Computed values

HfNbMnCo in F-43m, neutral Hf vacancy, 32-atom cell, from the pure elements / PBEsol / formation energy 3.52 eV
Al2Ge2O7 in Fd-3m / r²SCAN / electron effective mass m* 0.30 m₀
CuInSn in F-43m / HSE06 / N(E) within ~0.4 eV of EF 0.312 states/eV per atom
ordered PuSe0.5S0.5 in P4/mmm / MACE-MPA-0 (machine-learned potential) / VRH shear modulus G 43.88 GPa / modulus of elasticity (Hill average) 108.7 GPa / energy relative to the composition-weighted average of PuSe and PuS in their Fm-3m forms 27.12 meV/atom / ν (Hill average) 0.239 / longitudinal sound velocity vl (polycrystalline) 3.489 km/s / shear sound speed (polycrystalline) 2.043 km/s
2H-BaNiO3 in P63/mmc, Si_O center, 1-in-18 replacement / HSE06 (remark: doubtful) / calculated maximum gap around the Fermi energy 1.533 eV
MoAl5 in P6322, Cu substituting for Mo, 1 in 8 / LDA / N(E) within ~0.4 eV of EF 0.244 states/eV per atom
Ga2Al5As7 in Cm, neutral As_i center, 42-site supercell, all Δμ = 0 relative to the elemental phases / SOGGA (remark: doubtful: it includes the strain energy of another functional's geometry) / formation energy 3.13 eV
Cu5Zn2Al in I4/mmm / PET-MAD-S 1.6 (machine-learned potential) / lowest q = 0 optical phonon frequency ν_opt (minus sign if imaginary) 131.1 cm^-1